Simulation summary

[DFT (PBEsol)] RuPSe (P21/c), +0.75% biaxial strain in the (001) plane: theoretical band gap = 0.4 eV
[PET-MAD-S 1.6 (machine-learned potential)] Mg2PbSnSe4 (P2/m): lowest optical phonon at the zone centre (negative if imaginary) = 43.19 cm⁻¹
[PET-MAD-S 1.6 (machine-learned potential)] hexagonal chromium disilicide, -3% biaxial strain in the (0001) plane: energy relative to the unstrained cell = 26.99 meV/atom, mean in-plane stress, positive in tension = -13.49 GPa
[r²SCAN+D3(BJ)] InGaSeTe (P3m1), -1% biaxial strain in the (0001) plane: strain normal to the (0001) plane = 0.571 %
[WC] TaCr2 (Fd-3m): density of states within about 0.2 eV of the Fermi level = 0.990 states/eV per atom
[DFT (PBEsol)] HfTiWC2 (R3m): elastic constant C33 = 459.7 GPa, elastic constant C44 = 138.4 GPa, Poisson's ratio (Hill average) = 0.258, longitudinal speed of sound in a polycrystal = 6.024 km/s, transverse speed of sound in a polycrystal = 3.440 km/s, elastic Debye temperature = 493.3 K
[PBEsol+U+SOC] ScIr2Ga2 (I4/mmm): density of states within about 0.2 eV of the Fermi level = 0.564 states/eV per atom
[HSE06+D3] zinc bromide (ZnBr2) (P-3m1): density = 4.806 g/cm³, mean distance to the nearest neighbour = 2.620 Å, lattice constant a = 3.756 Å, lattice constant c = 6.370 Å, mean distance from the Br site to its 3 nearest neighbours = 2.620 Å [expt.: ZnBr2 (rhombic): density 4.201 g/cm³ (298 K)]
[rev-vdW-DF2] TiPtSi (P-62m): energy relative to the F-43m structure = -5.94 meV/atom
[DD-PBE0] K2NiF4-type Rb2MgF4 (I4/mmm), +3% uniaxial strain along [100] (remark: doubtful: the differences between the cells may be largely numerical noise or rounding): theoretical band gap = 11.9 eV
[PET-OMAD-S (machine-learned potential)] gamma-MoC (P-6m2): lowest optical phonon at the zone centre (negative if imaginary) = 579.9 cm⁻¹
[SOGGA] barium aluminum niobate (Ba2AlNbO6) (Fm-3m): formation energy = -3.0 eV/atom
[HISS] VPd7 (I4/mmm): volume = 15 Å³/atom
[PET-OMAD-S (machine-learned potential)] MgCd4SSe4 (Imm2): bulk modulus = 51 GPa
[DFT (PBEsol)] cesium tribromide (CsBr3) (R-3m): lowest optical phonon at the zone centre (negative if imaginary) = 46.18 cm⁻¹, mean electronic relative permittivity = 3.894, long-wavelength refractive index (mean over directions) = 1.973, birefringence (extraordinary less ordinary index) = 0.722
[hybrid DFT (HSE06)] Ag2InScSe3S (P1): theoretical smallest direct gap = 2.335 eV
[DFT (PBEsol)] Li2Zn2AsP (Cm), +2.4% uniaxial strain along [100] (remark: doubtful): mean electronic relative permittivity = 12.75, long-wavelength refractive index (mean over directions) = 3.571
[PET-OMAD-S+D3(BJ) (machine-learned potential)] PbBrI (R-3m), +2% biaxial strain in the (0001) plane, other dimensions held: energy relative to the unstrained cell = 3.358 meV/atom, mean in-plane stress, positive in tension = 0.730 GPa
[DFT (r2SCAN)] Cs2PtCl2Br2 (Pmm2), -2% biaxial strain in the (001) plane: energy relative to the unstrained cell = 2.434 meV/atom, mean in-plane stress, positive in tension = -0.505 GPa
[B1WC] Bi3SbS4Br4 (P1), +1.2% biaxial strain in the (100) plane: theoretical band gap = 2.2 eV
[SevenNet-l3i5 (machine-learned potential)] HfZr2N4 (Cm): bulk modulus = 171 GPa
[SCAN] ordered TaGe0.25Si1.75 (Pmm2), on the lattice of W4GeSi7: density of states within about 0.4 eV of the Fermi level = 0.263 states/eV per atom
[DFT (PBEsol)] CdMg7S5Se3 (P3m1): lowest optical phonon at the zone centre (negative if imaginary) = 24.19 cm⁻¹, mean electronic relative permittivity = 4.611, long-wavelength refractive index (mean over directions) = 2.147, birefringence (extraordinary less ordinary index) = -0.005
[DFT (PBEsol)] lanthanum phosphate (LaPO4) (I41/a), on the lattice of LaAsO4: lowest optical phonon at the zone centre (negative if imaginary) = 88.63 cm⁻¹, mean electronic relative permittivity = 3.816, long-wavelength refractive index (mean over directions) = 1.953, birefringence (extraordinary less ordinary index) = 0.002 [expt.: unstrained LaPO4 (monazite, P21/c): refractive index 1.84 (at 589 nm, greatest principal value)]
[DFT (PBEsol)] InGa2AlN2P2 (Pm): volume = 16 Å³/atom
[PET-OMat-S (machine-learned potential)] hcp Ag (P63/mmc), -1% biaxial strain in the (11-20) plane (remark: without LO-TO splitting): highest zone-center phonon = 165 cm-1
[r²SCAN+rVV10] Ba3CoO6 (C2/m): magnetic moment = 0.3 μB/atom
[MACE-MPA-0 (machine-learned potential)] SrYGa (P4/nmm): lowest optical phonon at the zone centre (negative if imaginary) = 68.51 cm⁻¹
[OFR2] Pb3WO6 (C2/m): formation energy = -1.6 eV/atom
[SevenNet-l3i5+D3(BJ) (machine-learned potential)] Y2LuAlO6 (R-3) (remark: without LO-TO splitting): highest zone-center phonon = 684 cm-1
[MEAM (force field)] FeCo3Mn4 (Im-3m): shear modulus (Hill average) = 45.79 GPa, Young's modulus (Hill average) = 126.3 GPa, elastic constant C11 = 192.0 GPa, elastic constant C12 = 166.0 GPa, elastic constant C44 = 98.73 GPa, Poisson's ratio (Hill average) = 0.380
[DFT (PBEsol)] magnesium sesquicarbide (Mg2C3) (C2/m), +1.2% uniaxial strain along [001]: volume = 11 Å³/atom